Calculated properties

crystal & symmetry & system & method & remark & result \\
\hline
NCl & P-1 & - & rev-vdW-DF2 & doubtful & atomic volume 24 A^3/atom \\
cubic Cs2BiF6 & No. 225 & - & r²SCAN & doubtful: the average over energy may be far from the value at the Fermi level itself, and can even change the other way & N(E) within ~0.2 eV of EF 0.544 states/eV per atom \\
orthorhombic Ga2In2P3As & No. 35 & Cmm2 order & HSE06 & - & calculated energy gap 1.5 eV \\
monoclinic In5Ga3Bi8 & No. 12 & - & LDA & - & atomic volume 28 A^3/atom \\